Calculated properties

r2SCAN predicts that the (100) face of Ag2Nb3AsS6 (Amm2) (a different cut) (remark: perhaps lowered by a distortion) has a γ_surf of 0.44 J/m2.
r2SCAN+rVV10 gives the (0001) surface of hexagonal GaTe (P63/mmc) a γ_surf of 0.12 J/m2.